Q: What does PBE linear response, mean field give for Fe3Co4As (#229) (transition: Curie)?
A: The Curie temperature T_C in the mean-field approximation (linear-response method) is 1916 K.

Task: estimate the r2SCAN+U fit to orders result for NaCrF4 (#14).
Answer: spin-wave bandwidth (total-energy mapping method) 2 meV, Weiss temperature θ from a fit to spin-configuration energies -11 K and magnon velocity from energy mapping 0.9 km s⁻¹